DFT results

Task: estimate the DD-RSH-CAM result for a Nb-for-Bi substitution in rhombohedral bismuth(III) telluride in R-3m.
Answer: shortest Nb–Te separation, defect charge -1 2.89 Å and off-center distance of the Nb dopant, charge state -1 0.20 Å

Q: What does r2SCAN+rVV10 give for a Nb-for-Bi substitution in BiSbTe3 in P2/m (an ordered alloy)?
A: The shortest Nb–Te separation, defect charge -1 is 2.86 Å and the off-center distance of the Nb dopant, charge state -1 is 0.17 Å.